Simulation summary

reaction Mo((CH3)3CN)2(N(CH3)2)(NH3)* → Mo((CH3)3CN)2(N(CH3)2)* + NH3* on Mo/N-terminated β-Mo2N(001)
functional: rev-vdW-DF2
remark: the barrier may be too low, as DFT didn't follow the whole path
Mo-N distance in the transition state (breaking bond): 2.60 Å
magnitude of the transition state's imaginary frequency (rigid slab): 138 cm-1
net Bader charge on the adsorbate in the transition state: -1.02 e
zero-point correction to the forward barrier: -0.02 eV

(010)-oriented orthorhombic ZrSi2 surface in Cmcm, #63, outer planes as cut: Si/Si/Zr/Si2 at depths of 0.0/1.6/2.3/4.5 Å, axes: 3.7 × 14.8 × 3.7 Å
functional: rev-vdW-DF2
remark: not checked against measurements
work function: 5.27 eV
measured: ZrSi2 (Cmcm): work function = 3.95 eV

hexagonal SiC in P63mc, #186, substitutional C on the Si site at the (6,2) double Shockley stacking fault on the (0001) plane, 4H polytype, Zhdanov numbers counted towards the Si face, charge 0
functional: r²SCAN (VASP)
Bader charge of C (on the site nearest the fault plane): 0.1 e
shortest C-C distance (on the site nearest the fault plane): 1.681 Å
displacement of C off its site (on the site nearest the fault plane): 0.00 Å
Bader charge of C (far from the fault): 0.1 e
shortest C-C distance (far from the fault): 1.677 Å
displacement of C off its site (far from the fault): 0.01 Å

hexagonal Ti in P63/mmc, #194, vacancy-mediated migration of cobalt, on Ti's site, paired with a vacancy of Ti
functional: optB86b-vdW on r²SCAN geometries
magnetic moment of Co (at the transition state): 0.5 μB

Si3N4 on GaN(1-100), N atom (bonded to 1 H at 1.02 Å and 3 Ga at 1.90 to 1.94 Å; 1.0 Å into the GaN from the interface) in a stack
functional: HSE06 ΔSCF
remark: atoms' shifts narrowly missed their lab check; one small model of the interface
core-level N 1s binding-energy shift (relative to the mean line inside the GaN): 0.54 eV

α-Si3N4 in P31c, C on Si's site, on the 6c site with 4 N neighbours at a mean 1.74 Å
functional: DD-RSH-CAM
remark: this charge state isn't settled
distance from the C atom to its nearest neighbour, N (charge -1): 1.42 Å
displacement of the C atom from the lattice site (charge -1): 0.54 Å
distance from the C atom to its nearest neighbour, N (charge -2): 1.46 Å
displacement of the C atom from the lattice site (charge -2): 1.08 Å

N_O defect in a-In-Ga-O (In/Ga = 1/1), at an O site originally bonded to Ga at 1.84 Å, Ga at 1.84 Å, In at 2.18 Å
functional: HISS
remark: a learned potential made the glass; not checked against measurements, and a related check on crystals missed; one site in one model; includes a lasting rearrangement of the glass
transition level below conduction band (+1/-1): 0.82 eV
transition level above valence band (+1/-1): 2.97 eV

gaseous Fe(CO)4(OH2), name: aquatetracarbonyliron
functional: B2GP-PLYP-D3(BJ)//ωB97X-D3(BJ)
remark: not checked against measurements; spin-contaminated
anion vertical detachment energy (the anion is in loosely held pieces): 2.78 eV

Sn(NMe2)4 adsorbed on bare Si(100), with buckled dimers (p(2×2)), coverage 0.85 per nm², reacted: split into SnC6H18N3 (on Si) and C2H6N (on Si), 1 Sn-N bond opened
functional: HSE06-D3//r²SCAN+rVV10
remark: the same calculation in r2SCAN+rVV10 missed its lab check; other products may be lower
reactive adsorption energy from the gas (negative if exothermic): -6.34 eV

MnF4²⁻ (aq), tetrahedral, sextet
functional: ωB97M-V/SMD//B3LYP-D4 with no outer waters
Wiberg bond order from Mn to F: 0.25

gaseous Ni(SiH3)Cl
functional: ωB97M-V//ωB97X-D3(BJ)
remark: the singlet is spin-contaminated, so the true gap may be twice this
energy of the singlet relative to the triplet: 23.3 kJ/mol

InP (F-43m) at a substitutional Se doping level of 3.1×10²⁰ cm⁻³ (P-site dopant fraction x = 1.56%), periodic array of neutral dopants, at the undoped r2SCAN+rVV10 lattice, no spin-orbit coupling
functional: r2SCAN
remark: not checked against measurements
dopant scattering potential for electrons (rms matrix element times cell volume, between states 0.93 Å⁻¹ apart and 0.88 eV from the band edge): 84 eV Å³

α-quartz SiO2 in P3221, #154, arsenic-vacancy pair (AsSi–VO), charge 0, spin 1/2, about C1 symmetry, nucleus: As with 3 O at 1.77 to 1.78 Å, part of the defect, 2.93 Å from the atom with the most spin
functional: DD-PBE0 on HSE06 geometries
remark: the isotropic part lacks core polarization
isotropic ⁷⁵As hyperfine coupling a: 1714 MHz
axial ⁷⁵As hyperfine coupling b (A∥ = a + 2b): 49.5 MHz

surface reaction Pt(CH3)_ad → Pt_ad + CH3_ad on PtSi(011) (Si-terminated, b < a < c axis convention)
functional: RPBE//rev-vdW-DF2
remark: the barrier may be too low, as DFT didn't follow the whole path; an earlier saddle may be higher
activation barrier from the adsorbed reactant: 0.46 eV

InGaZnO4 with an amorphous structure, O atom (bonded to 1 Ga and 2 Zn at 1.83 to 1.93 Å), defect-free, quenched sample 6
functional: LAK on r²SCAN geometries
remark: such values missed their lab check; a learned potential made the glass
quadrupole coupling C_Q of ¹⁷O: 2.59 MHz

gaseous BCl2(NEt2), name: dichloro(diethylamino)borane
functional: B2GP-PLYP-D3(BJ)//ωB97X-D3(BJ)
remark: not checked against measurements; the ion is at best metastable; a dipole-bound anion wouldn't show in this basis
adiabatic electron affinity: -0.75 eV